Within PBE0-D3(BJ), the gas-phase reaction Zr(SH)4 → Zr(SH)3 + SH is found to have a reactant Zr-S distance to the leaving group of 2.423 Å, a total Wiberg-Mayer bond order to the leaving ligand of 1.10, a relaxed bond force constant k$_{relaxed}$ for the bond that dissociates of 191 N/m, an atoms-in-molecules (AIM) charge on the leaving ligand in the reactant of -0.54 e and an electronic dissociation energy to unrelaxed fragments of 399 kJ/mol.

Within PBE0-D3(BJ), the gas-phase reaction ZrCl3(SMe) → ZrCl3 + SMe is found to have a reactant Zr-S distance to the leaving group of 2.380 Å, a total Wiberg-Mayer bond order to the leaving ligand of 1.13, a relaxed bond force constant k$_{relaxed}$ for the bond that dissociates of 228 N/m, an atoms-in-molecules (AIM) charge on the leaving ligand in the reactant of -0.45 e and an electronic dissociation energy to unrelaxed fragments of 376 kJ/mol.